compound & space group & system & theory & remark & result \\
\hline
Si & - & Tc at an interstitial site, net magnetization 0 μB (q = +1), 1 μB (q = 0) & HSE06 & such values missed their lab check & emission linewidth at 0 K for electron capture by the +1 charge state 0.05 eV; emission linewidth at 0 K for hole capture by the 0 charge state 0.05 eV \\
monoclinic HfO₂ & - & C-on-O substitution, O site surrounded by 3 Hf atoms averaging 2.08 Å away, m_tot(q = +4) = 0 μB, m_tot(q = +3) = 1 μB, q = +4 not in its ground-state configuration & r2SCAN & it has rearranged away from the named sites; such values missed their lab check & emission linewidth at 0 K for electron capture by the +4 charge state 0.54 eV \\
β-Si₃N₄ & P6₃/m & Ag-on-Si substitution, net magnetization 2 μB (q = -1), 1 μB (q = -2) & DD-r2SCAN & such values missed their lab check & emission linewidth at 0 K for electron capture by the -1 charge state 0.50 eV; emission linewidth at 0 K for hole capture by the -2 charge state 0.48 eV \\
quartz (SiO₂) & P3₂21 & Pd-on-Si substitution, net magnetization 1 μB (q = +1), 2 μB (q = 0) & HISS & the spin is unsure; a lower state was found; such values missed their lab check & emission linewidth at 0 K for electron capture by the +1 charge state 0.61 eV \\
wurtzite GaN & P63mc & Co on Ga's site, net spin 4 μB at charge 0 and 3 μB at charge -1 & HSE06 & such values missed their lab check & emission linewidth at 0 K for electron capture by the 0 charge state 0.44 eV; emission linewidth at 0 K for hole capture by the -1 charge state 0.44 eV \\
4H-SiC & - & O-on-C substitution, quasi-cubic (k) C site, total magnetic moment 1 μB for q = +1 and 0 μB for q = 0, metastable configuration for q = +1 & DD-r2SCAN & such values missed their lab check & emission linewidth at 0 K for hole capture by the 0 charge state 0.52 eV \\
m-ZrO₂ & - & Rh-on-Zr substitution, net magnetization 1 μB (q = 0), 0 μB (q = -1) & HSE06 & such values missed their lab check & emission linewidth at 0 K for electron capture by the 0 charge state 0.55 eV \\
zinc-blende SiGe & - & S-on-Si substitution, alloy with ordered site occupancy, spin-only moment 0 μ_B at charge state +2, 1 μ_B at charge state +1 & DD-r2SCAN & such values missed their lab check & emission linewidth at 0 K for electron capture by the +2 charge state 0.07 eV; emission linewidth at 0 K for hole capture by the +1 charge state 0.07 eV \\